Simulation summary

| compound | case | method | remark | log10 of the ratio of the uptake rate on Ru(0001) to that on Si2N2O at 150 °C | log10 of the ratio of the uptake rate on Ru(0001) to that on Si2N2O at 250 °C | log10 of the ratio of the uptake rate on Ru(0001) to that on Si2N2O at 350 °C |
|---|---|---|---|---|---|---|
| bare Ru(0001) versus amorphous Si2N2O with 1.7 NH2, 3.4 OH and 3.4 NH per nm² | initial uptake of bis(ethylcyclopentadienyl)ruthenium after the inhibitor aniline (100 Pa; a full layer wherever it stays), precursor at 10 Pa | transition-state theory on rev-vdW-DF2//r2SCAN+rVV10 (no better than guessing on published processes) | this method missed its lab check on sticking probabilities; first steps on ideal surfaces, not a film's selectivity; one patch of a glass that a learned potential made; the slab has a lower form; this approach missed its lab check on selectivity; uptake on Ru(0001) may be too high; uptake on Si2N2O may be too high | 23.8 | 19.1 | 15.9 |